Simulation summary

formula; symmetry; method; remark; top zone-centre optical mode [cm-1]
tetragonal trilithium niobate; I4/mmm, #139; r²SCAN; "has imaginary modes; without LO-TO splitting"; 697